First-principles data

| crystal | case | functional | remark | quadrupole coupling C_Q of ¹⁷O [MHz] |
|---|---|---|---|---|
| glassy InGaZnO$_{4}$ | O atom (bonded to 2 In, 1 Ga and 1 Zn; 3.73 Å from the defect) at interstitial H (charge -1; as H on metal; nearest metals Zn at 1.6 Å, Zn at 1.8 Å, In at 2.7 Å, In at 2.7 Å and Zn at 3.2 Å) | HSE06 on r2SCAN geometries | such values missed their lab check; a learned potential made the glass; usually not the lowest form at this charge; includes a lasting rearrangement of the glass | 3.03 |